Calculated properties

Crystal, Symmetry, System, Functional, Remark, Result
Al2TeSe, R3m, -, PBE+D3(BJ), -, lattice constant a 3.901 Å; lattice constant c 49.74 Å; density 3.960 g/cm³; mean distance to the nearest neighbour 2.547 Å; mean spacing of the layers 8.290 Å
Ru3Rh4, C2/m, -, PET-OMAD-S (machine-learned potential), -, formation energy 0.04 eV/atom
ZrSeTe, P3m1, "neutral H interstitial, 27-atom cell", SCAN, -, density of states within about 0.4 eV of the Fermi level 0.154 states/eV per atom
WMo, Cmmm, -, DFT (r2SCAN), -, density of states within about 0.2 eV of the Fermi level 0.492 states/eV per atom
Ge2Si3, C2/m, "(001) surface plane, 16.0 Å thick hydrogen-passivated film", HSE06@PBE, -, electron affinity 3.47 eV
Zn2SSe, P3m1, "(11-20) surface plane, film thickness 9.9 Å", DFT (PBE), -, ionization potential 5.90 eV
Pb4S3Se, R-3m, "Te incorporated on the Se sublattice, on 1 of 4 sublattice sites", DFT (PBEsol), -, lattice constant a 4.217 Å; lattice constant c 41.33 Å; mean distance from the doped site to its 6 nearest neighbours 3.125 Å; change in volume per atom 1.051 %
GaAlPSb, P3m1, "(11-20) surface plane, film thickness 6.2 Å", DFT (PBE), -, surface energy 0.45 J/m2
MgZnO2, P-4m2, "N incorporated on the O sublattice, on 1 of 16 sublattice sites", DFT (PBE), -, net spin moment of the cell 1 μB; largest spin moment on one atom 0.478 μB
BaSr3Sn4O12, Im-3m, -, DFT (PBE), -, volume 14.4 Å³/atom
GaAl2N3, Cm, "Ti incorporated on the Ga sublattice (site 2 of 2), on 1 of 6 sublattice sites", DFT (PBE), -, substitution energy -0.37 eV
Ga2TeSe, P63mc, "freestanding sheet, 2-layer slab", r²SCAN+D3(BJ), doubtful, ionization potential 5.03 eV
SnSi3Ge4, Amm2, under +2.4% of biaxial strain in the (001) plane, DFT (PBEsol), -, theoretical gap between filled and empty levels 0.024 eV
NaLiTa2O6, R3, -, MACE-MPA-0 (machine-learned potential), -, volume 12.5 Å³/atom
GaAl4Sb5, Imm2, "(100) surface plane, film thickness 8.7 Å", DFT (LDA), -, electron affinity 4.29 eV
WTaS2Se2, P-6m2, "neutral Se-on-S antisite, 24-atom cell", PBE+D3(BJ), -, mean outward shift of the defect site's first shell of neighbours 0.028 Å; largest shift of a host atom 0.028 Å